r2SCAN gives RhAlCu2 (space group Pmm2, orthorhombic) (-3% biaxial strain parallel to (001)) a longest distance from Rh to its first shell of neighbours of 2.788 Å and a strain normal to the (001) plane of 3.098 %. r2SCAN predicts that Sc2CoRh3Sn2 (space group Fmmm, orthorhombic) (-1.5% uniaxial strain parallel to [100]) has a longest distance from Rh to its first shell of neighbours of 3.053 Å and a mean transverse strain of 0.603 %. r2SCAN gives Rh3Pt4 (space group Immm, orthorhombic) a longest distance from Rh to its first shell of neighbours of 2.796 Å. r2SCAN gives Co2RhNi2Al5 (space group Amm2) (-1% biaxial strain in the (010) plane) a longest distance from Rh to its first shell of neighbours of 2.897 Å and a strain normal to the (010) plane of 0.590 %. r2SCAN predicts that ordered Hf0.5Ti0.5Rh3In2 (space group Amm2, orthorhombic) (-2% biaxial strain parallel to (001)) has a longest distance from Rh to its first shell of neighbours of 3.345 Å and a strain normal to the (001) plane of 2.239 %. r2SCAN predicts that TaRh5 (space group Cmmm, orthorhombic) has a longest distance from Rh to its first shell of neighbours of 2.783 Å. r2SCAN gives CrRh (space group Pmma) a longest distance from Rh to its first shell of neighbours of 2.736 Å. r2SCAN gives ordered BaMnRhAs1.5P0.5 (space group C2, monoclinic) (pressure: 3 GPa) a longest distance from Rh to its first shell of neighbours of 2.378 Å and a change in volume of -3.396 %. r2SCAN gives Rh3AgCu2Al2 (space group Pmmm, orthorhombic) (+1.6% uniaxial strain parallel to [010]) a longest distance from Rh to its first shell of neighbours of 2.655 Å and a mean transverse strain of -0.428 %. r2SCAN predicts that MgRh4Al3 (space group Cmmm, orthorhombic) (+1% biaxial strain parallel to (001)) has a longest distance from Rh to its first shell of neighbours of 3.135 Å and a strain normal to the (001) plane of -0.635 %. r2SCAN gives HfRhP (space group Pnma) (+1.5% biaxial strain in the (001) plane) a longest distance from Rh to its first shell of neighbours of 3.068 Å and a strain normal to the (001) plane of -1.088 %. r2SCAN predicts that Rh3NiAl6 (space group Amm2, orthorhombic) (pressure: 8 GPa) has a longest distance from Rh to its first shell of neighbours of 3.041 Å and a change in volume of -4.102 %. r2SCAN predicts that CeY3Rh4P4 (space group C2) (+2% biaxial strain in the (001) plane) has a longest distance from Rh to its first shell of neighbours of 2.391 Å and a strain normal to the (001) plane of -2.120 %. r2SCAN predicts that Rh3ReAs4 (space group Pm) (-2% biaxial strain in the (001) plane) has a longest distance from Rh to its first shell of neighbours of 3.104 Å and a strain normal to the (001) plane of 2.265 %. PBEsol gives LaSmRh4Si4 (space group Cmmm, orthorhombic) (+0.5% biaxial strain parallel to (010)) a longest distance from Rh to its first shell of neighbours of 2.398 Å and a strain normal to the (010) plane of -0.424 %. r2SCAN predicts that Cs3RhF6 (space group C2/m, monoclinic) (-1% uniaxial strain parallel to [010]) has a longest distance from Rh to its first shell of neighbours of 1.997 Å and a mean transverse strain of 0.370 %. PBEsol gives Rh3Co13 (space group Cmm2, orthorhombic) (+2% biaxial strain parallel to (010)) a longest distance from Rh to its first shell of neighbours of 2.701 Å and a strain normal to the (010) plane of -1.301 %. r2SCAN gives IrRh3Al12 (space group Imm2, orthorhombic) a longest distance from Rh to its first shell of neighbours of 2.801 Å. r2SCAN predicts that Mo2RhNi (space group Pmmn, orthorhombic) (+0.75% biaxial strain parallel to (001)) has a longest distance from Rh to its first shell of neighbours of 2.794 Å and a strain normal to the (001) plane of -0.592 %.